Simulation summary

SevenNet-0 (machine-learned potential) predicts that the (100) surface of MnP-type NiSi [Pnma] (10.2 Å film) has a surface energy of 1.68 J/m². PET-OMat-S (machine-learned potential) gives the CuInTe₂ (110) surface [I-42d, tetragonal] (6.7 Å thick) a surface energy of 0.28 J/m². PBE gives the (11-20) surface of ZnSiN2 [R3m] (7.6 Å film) a surface energy of 0.99 J/m². PBE+D3(BJ) gives the (110) surface of orthorhombic tridymite (SiO₂) [C222₁, orthorhombic] (4.4 Å thick) (remark: doubtful: it includes the strain energy of another functional's geometry) a surface energy of 0.63 J/m². In experiments on SiO2 (amorphous), the mean surface energy is 0.27 J/m² (surface enthalpy). r2SCAN gives the NiSi₂ (100) surface [I4/mcm, tetragonal] (5.5 Å thick) a surface energy of 1.16 J/m². r2SCAN gives the LaTaO₄ (010) surface [P2/c, monoclinic] (11.3 Å thick) a surface energy of 0.70 J/m². revPBE+D3 predicts that the (010) surface of La2S3 [Pnma] (6.1 Å film) (remark: doubtful: it includes the strain energy of another functional's geometry) has a surface energy of 1.07 J/m². MACE-MPA-0+D3(BJ) (machine-learned potential) predicts that the MgGeO₃ (100) surface [C2/m, monoclinic] (5.3 Å thick) has a surface energy of 1.07 J/m². PBE+D3 predicts that the AgCu₂AuSn₂ (100) surface [I4mm, tetragonal] (6.3 Å thick) (remark: doubtful: it includes the strain energy of another functional's geometry) has a surface energy of 1.15 J/m². PBEsol gives the (010) surface of Al5PAs3Sb [Imm2] (8.2 Å film) (remark: doubtful: it includes the strain energy of another functional's geometry) a surface energy of 0.76 J/m². vdW-DF-C09 predicts that the (001) surface of TiNiGe [Pnma] (7.1 Å film) (remark: doubtful: it includes the strain energy of another functional's geometry) has a surface energy of 2.84 J/m². PBEsol gives the CrN (11-20) surface [P-6m2, hexagonal] (6.6 Å thick) (remark: doubtful) a surface energy of 3.04 J/m². PBE gives the NiAs-type RhBi (10-10) surface (3.6 Å thick) a surface energy of 0.91 J/m². PBEsol gives the LaCu₂Ge₂ (100) surface [I4/mmm, tetragonal] (6.3 Å thick) a surface energy of 1.50 J/m². PBE gives the Ga₂NP (11-20) surface [R3m, rhombohedral] (3.6 Å thick) a surface energy of 0.34 J/m². PET-OMAD-S (machine-learned potential) predicts that the (11-20) surface of YAlO3 [R-3c] (5.3 Å film) has a surface energy of 1.28 J/m². LDA gives the (010) surface of BiSeI [Pnma] (8.5 Å film) (remark: doubtful: it includes the strain energy of another functional's geometry) a surface energy of 0.35 J/m². PBEsol predicts that the PdNiGeSi (110) surface [Pmm2, orthorhombic] (4.7 Å thick) (remark: doubtful: it includes the strain energy of another functional's geometry) has a surface energy of 0.95 J/m². r2SCAN gives the Zr₅Te₄ (110) surface [I4/m, tetragonal] (7.6 Å thick) a surface energy of 0.48 J/m². r2SCAN predicts that the fluorite-type SrF₂ (110) surface (6.1 Å thick) has a surface energy of 0.67 J/m². When SrF2 (fluorite, Fm-3m) is measured, the surface energy is 0.42 J/m² (controlled cleavage). PET-OMAD-S (machine-learned potential) gives the GaAl₂As₃ (100) surface [Imm2, orthorhombic] (4.1 Å thick) a surface energy of 0.64 J/m². PBE predicts that the scheelite-type RbTcO₄ (001) surface [I4₁/a, tetragonal] (6.5 Å thick) has a surface energy of 0.18 J/m². SevenNet-0 (machine-learned potential) predicts that the ScHf₂C₃ (10-10) surface [P-3m1, trigonal] (5.7 Å thick) has a surface energy of 3.49 J/m². PBEsol+D3 gives the MgCdZnTe₃ (11-20) surface [P3m1, trigonal] (6.8 Å thick) (remark: doubtful: it includes the strain energy of another functional's geometry) a surface energy of 0.50 J/m².